Calculated properties

Al3Ga3N3P2As (Pm), 1 + 1 superlattice by HSE06 => theoretical VBM–CBM gap 0.53 eV
YRhIn2 (Cmcm) by PBEsol => theoretical VBM–CBM gap 0.00 eV
Bi<sub>2</sub>Zn<sub>2</sub>CaBaH<sub>2</sub> (Pm), 2 + 2 superlattice by mTASK => theoretical VBM–CBM gap 1.17 eV
CdSiAsP (P-4), 2 + 2 superlattice by CAM-B3LYP => theoretical VBM–CBM gap 4.49 eV
Pd<sub>2</sub>Lu<sub>2</sub>Li<sub>2</sub>SiGe (R3m), 1 + 1 superlattice by TASK => theoretical VBM–CBM gap 0.65 eV
AgCuRh<sub>2</sub>Zr<sub>8</sub> (Pmmm), 1 + 1 superlattice by r²SCAN => theoretical VBM–CBM gap 0.00 eV
beta-molybdenum diboride by PBEsol => theoretical VBM–CBM gap 0.00 eV [expt.: MoB2 (phase not stated): band gap 0 eV (a metal, no gap)]
PbMgSnTe3 (P3m1) by r²SCAN => theoretical VBM–CBM gap 0.22 eV
Ga2PAs (Cm) by GW (G₀W₀@PBE) => theoretical VBM–CBM gap 1.67 eV [expt.: GaP0.5As0.5 (alloy, F-43m): band gap 2.05 eV]
ScRbSeS (Pm), 3 + 3 superlattice by r²SCAN => theoretical VBM–CBM gap 1.94 eV
MoWFe2Pt4 (P4/mmm), 2 + 2 superlattice by LDA+SOC => theoretical VBM–CBM gap 0.00 eV
ordered MgS<sub>0.25</sub>Se<sub>0.75</sub> (I-42m) by r²SCAN => theoretical VBM–CBM gap 3.45 eV
NbTiC (P-3m1), 2 + 2 superlattice by HSE06 => theoretical VBM–CBM gap 0.00 eV
Ag<sub>3</sub>Pt (Pm-3m) by LDA => theoretical VBM–CBM gap 0.00 eV
PtIrSi<sub>2</sub> (Pmc2<sub>1</sub>), 1 + 1 superlattice by vdW-DF3-opt1 => theoretical VBM–CBM gap 0.00 eV
GaKOS (Pmm2) by r²SCAN => theoretical VBM–CBM gap 0.24 eV